Computed values

- otherwise H-terminated Si(110), reaction GeH4(g) → GeH3* + H* (dissociative adsorption) at two bonded surface atoms (bare Si and bare Si), lateral cell area of 1.25 nm²: transition-state theory on HSE06-D3(BJ)//r²SCAN+rVV10 (remark: r2SCAN+rVV10 missed its lab check on barriers) log10 of the rate of crossing the barrier in s⁻¹ (from the gas at 1 Torr, per free site, 400 °C) 2.6, log10 of the rate of crossing the barrier in s⁻¹ (from the gas at 1 Torr, per free site, 600 °C) 2.7, log10 of the rate of crossing the barrier in s⁻¹ (from the gas at 1 Torr, per free site, 800 °C) 2.8, log10 of the rate of crossing the barrier in s⁻¹ (from the gas at 1 Torr, per free site, 1000 °C) 2.9, log10 of the rate constant of crossing the barrier in s⁻¹ (from the adsorbed state, 400 °C) 9.0, log10 of the rate constant of crossing the barrier in s⁻¹ (from the adsorbed state, 600 °C) 9.7